- ZrHf₂S₂Se₄, neutral sulfur on the selenium site (next to 2 Hf and 1 Zr) in a sheet, 27-atom cell, from the pure elements: rVV10 (remark: doubtful: it includes the strain energy of another functional's geometry) defect formation energy -0.6 eV
- HgZn3Te4 (Pm), neutral Zn vacancy (site 2 of 3), 32-atom cell, from the pure elements: DFT-LDA (remark: doubtful: it includes the strain energy of another functional's geometry) defect formation energy 2.2 eV
- RhIr₂Cr (I4/mmm), neutral iridium vacancy, 32-atom cell, from the pure elements: r²SCAN defect formation energy 2.3 eV
- Cu₃Ir₄O₁₂ (Im3̄), neutral interstitial iridium, 38-atom cell, from the pure elements: r²SCAN+rVV10 defect formation energy 3.0 eV
- Ir₅CrMo₂ (Amm2), neutral chromium on the molybdenum site (next to 2 Cr, 8 Ir and 2 Mo), 32-atom cell, from the pure elements: MACE-MPA-0 (machine-learned potential) defect formation energy 0.2 eV
- ZnCa₄Ba (P4/mmm), neutral hydrogen interstitial, 24-atom cell, from the pure elements: r²SCAN defect formation energy -0.8 eV
- Al₃Ga₂In₂Sb₇ (P1), neutral gallium on the indium site (site 1 of 2), 28-atom cell, from the pure elements: MACE-MPA-0 (machine-learned potential) defect formation energy -0.1 eV
- Ga2Al2P3As (Pm), neutral As vacancy, 32-atom cell, from the pure elements: PBEsol+D3(BJ) (remark: doubtful: it includes the strain energy of another functional's geometry) defect formation energy 3.6 eV
- SnAg₂SrS₃Se (P1), neutral silver vacancy (site 2 of 2), 32-atom cell, from the pure elements: GGA-PBEsol defect formation energy 0.1 eV
- Sn₃Ge₉Si₂ (P1), neutral germanium vacancy (site 2 of 9), 28-atom cell, from the pure elements: GGA-PBEsol defect formation energy 1.8 eV
- SrCaIr2Si2 (P4mm), neutral Si vacancy (site 1 of 2), 24-atom cell, from the pure elements: HSE (remark: doubtful: it includes the strain energy of another functional's geometry) defect formation energy 3.2 eV
- La2Ni2SbP (P-6m2), neutral Sb-on-P antisite, 24-atom cell, from the pure elements: GGA-PBEsol defect formation energy 0.9 eV
- Na2CaP2O7 (P-1), neutral Na vacancy (6-fold site), 48-atom cell, from the pure elements: r²SCAN (remark: doubtful: it includes the strain energy of another functional's geometry) defect formation energy 5.5 eV
- Sc₄CaSe₅ (C2/m), neutral selenium vacancy (next to 6 Sc), 30-atom cell, from the pure elements: OFR2 (remark: doubtful: it includes the strain energy of another functional's geometry) defect formation energy 4.1 eV
- Zn7S4Se3 (Cm), neutral S interstitial, 28-atom cell, from the pure elements: DFT-LDA (remark: doubtful: it includes the strain energy of another functional's geometry) defect formation energy 1.2 eV
- Al₂Mg₆Sr (P4/mmm), neutral nitrogen interstitial, 72-atom cell, from the pure elements: optB88-vdW (remark: doubtful: it includes the strain energy of another functional's geometry) defect formation energy -1.5 eV